DFT results

| compound | symmetry | case | method | remark | result |
|---|---|---|---|---|---|
| the transition state of the gas-phase ligand exchange Si(OCH3)4 + AlH3 → SiH(OCH3)3 + AlH2(CH3O) | - | singlet path | ωB97X-D3(BJ) | - | interatomic distance R(Si-O) of the cleaving bond 2.41 Å; Si–O Mayer BO (bond being broken) 0.18; interatomic distance R(Al-H) of the cleaving bond 1.82 Å; Al–H Mayer BO (bond being broken) 0.29; Si···H separation in the nascent bond 1.54 Å; Mayer bond order of the forming Si-H bond 0.66 |
| diamond cubic silicon | - | Ge substitutional complexed with an interstitial H atom, charge 0, spin 1/2, about C3v symmetry, nucleus: Si with 4 Si at 2.34 to 2.36 Å, 5.66 Å from the atom with the most spin, mean of 3 alike | r2SCAN on HSE06 geometries | this charge is never the stable one; probably depends on the cell's size | local spin population from Voronoi analysis 0.014 electrons |
| interstitial Cu in amorphous Y2Si2O7 | - | Fermi level at the middle of the band gap | HSE06 on r2SCAN geometries | not checked against measurements; a learned potential made the glass | energetically favored charge state 1 e |
| CH3NCCH2 adsorbate on the Al/Sc-terminated Al3Sc(111) facet | - | - | r2SCAN+rVV10//rev-vdW-DF2 | the same calculation in rev-vdW-DF2 missed its lab check | E_ads (negative if bound) -2.73 eV; formation energy E_f with respect to gaseous CH4, NH3 and H2 2.96 eV |
| amorphous SiO2 with a surface OH density of 4.1 nm⁻² | - | band of the symmetric C-H stretch of CH3 bonded to Si (2 modes per cell) at the reacting site before the step O-H* + O-SiMe2(NMe2)* → (O)2SiMe2* + HNMe2 (earlier: SiMe2(NMe2)2 binds at O-H and loses NMe2 as HNMe2), 1.5 nm² per periodic cell | DFT-PBEsol | not checked against measurements; one small patch, and a learned potential made the glass | infrared intensity I⊥ (per cell, field perpendicular to the surface plane) 0.5 km/mol |
| the reaction PO* → O* + P* on Mo(321) | - | - | harmonic transition-state theory on rev-vdW-DF2 | this method missed its lab check on barriers | log10(kf/s⁻¹) at 200 °C 12.8; log10(kf/s⁻¹) at 300 °C 12.8; log10(kf/s⁻¹) at 400 °C 12.8; 300 °C reverse rate constant per site at unit coverages, log10(k/s⁻¹) 0.3 |
| rearranged form of fluorinated rutile TiO2(110), with terminal F and bridging F, after replacing 5.2 O per nm² by 2 F each | - | 1.15 nm² slab cell | r2SCAN+rVV10 | a rebuilt layer, which a real surface needn't reach; from a provisional projection; sensitive to the slab's thickness | mean ICOHP of the intact back bonds to F before the modification (lifted surface Ti bonded to 3 F of the added atoms) -3.65 eV; mean ICOHP of the intact back bonds to F after the modification (lifted surface Ti bonded to 3 F of the added atoms) -2.62 eV |
| organosilicate glass (SiCOH) with two methyl groups to three Si (modelled as Si27C18O45H54) | - | one H2O molecule, at one cell's lowest site, centred 1.96 Å from the nearest atom of the undisturbed glass, closest contact H to O 2.15 Å, at rest | r2SCAN+rVV10 | the glass is a bond-switching model | 7th highest harmonic vibrational wavenumber of the guest in the rigid glass 160 1/cm; 8th highest harmonic vibrational wavenumber of the guest in the rigid glass 100 1/cm; 9th highest harmonic vibrational wavenumber of the guest in the rigid glass 80 1/cm |
| SiI_ads + H_ads -> HI_ads + Si_ads on t-WSi2(112) (Si-terminated) | - | - | harmonic transition-state theory on RPBE//rev-vdW-DF2 | only an estimate, as no saddle converged | log10 of the forward rate coefficient in s⁻¹ per surface site at 200 °C, for unit coverages of the reactants -1.2; log10 of the forward rate coefficient in s⁻¹ per surface site at 300 °C, for unit coverages of the reactants 1.6; log10 of the forward rate coefficient in s⁻¹ per surface site at 400 °C, for unit coverages of the reactants 3.5; 300 °C reverse rate constant per site at unit coverages, log10(k/s⁻¹) 11.7 |
| 4H-silicon carbide | P6_3mc | interstitial H atom complexed with an interstitial H atom, total spin moment of 1 μB in the -1 charge state and 0 μB in the -2 charge state | HISS | one charge is never the lowest (negative U); the pair isn't bound at some charges; from an extrapolated curve; such barriers missed their lab check, and real ones can be far lower | classical hole trapping barrier from configuration-coordinate potential energy curves, defect charge -2 before capture 0.61 eV |
| isolated neutral Os–Au atom pair | - | lowest-lying state found, classical elastic scattering, repulsive part of the interaction, vs. relative kinetic energy | scalar-relativistic PBE0 | not checked against measurements | diffusion cross section at 100 eV 5.55 Å²; diffusion cross section at 300 eV 3.73 Å²; diffusion cross section at 1000 eV 2.26 Å²; diffusion cross section at 3000 eV 1.33 Å² |
| Co(CO)4 adsorbed on Co(0001) | - | - | rev-vdW-DF2 | this method missed its lab check on binding energies; a ligand is bound by another atom than usual | harmonic ΔG_ads at 200 °C, 10 Pa -2.13 eV; harmonic ΔG_ads at 300 °C, 10 Pa -1.80 eV; harmonic ΔG_ads at 400 °C, 10 Pa -1.48 eV |
| amorphous InGaZnO4 of low density (5.53 g/cm³) | - | O atom (bonded to 1 Ga and 3 Zn; 3.65 Å from the defect) at an O vacancy (charge 0; the missing O was bonded to 2 Ga and 2 Zn; nearest metals Ga at 1.2 Å, Zn at 1.8 Å, Zn at 1.9 Å, Ga at 2.6 Å and Ga at 2.9 Å) | DFT-r2SCAN | such values missed their lab check; a learned potential made the glass | C_Q (e²qQ/h) of ¹⁷O -1.29 MHz; EFG asymmetry parameter η 0.24 |
| otherwise Cl-passivated Si(001)-2×1 surface | - | reaction Cl* + H* → HCl(g) (recombinative desorption) at the two atoms of one dimer (Si-Cl and Ge-H), in-plane supercell area 2.36 nm² | ωB97M-V//r2SCAN+rVV10 with a CCSD(T) cluster correction | not checked against measurements | net reaction energy to the desorbed, separated products 2.65 eV; ΔE_rxn (adsorbed products, before desorption) 2.11 eV; desorption energy E_des (gaseous product) 0.54 eV |
| gas-phase reaction Zr(NEt2)4 + H2O → Zr(NEt2)3(OH) + HNEt2 | - | - | transition-state theory on ωB97M(2)//PBE0-D3(BJ) | not checked against measurements; the reactants first form a complex; the barrier from the reactants' complex may be much higher | log10 k_eff (s⁻¹) per molecule at 100 Pa co-reactant pressure and 200 °C 2.7; log10 k_eff (s⁻¹) per molecule at 100 Pa co-reactant pressure and 300 °C 2.5; log10 k_eff (s⁻¹) per molecule at 100 Pa co-reactant pressure and 400 °C 2.4 |
| pristine TiN(100) | - | reaction iPrOH → C3H7O* + H* (by C-H scission, on the surface's metal atoms; iPrOH = isopropanol), in-plane cell area 1.16 nm² | optB88-vdW//r2SCAN+rVV10 | r2SCAN+rVV10 missed its lab check on barriers; its electronic state is in doubt | activation barrier relative to the adsorbed state 1.82 eV |